r2SCAN+D3(BJ) run on Bi4As2S3 (P-3m1) finished: hole mass (harmonic mean over directions) = 0.262 m_e
PBEsol run on BaSrCaB2O6 (Cm) (remark: doubtful) finished: hole mass (harmonic mean over directions) = 1.666 m_e